Computed values

Task: estimate the optB88-vdW result for Ta3InB [Pm-3m, no. 221].
Answer: calculated band gap 0.0 eV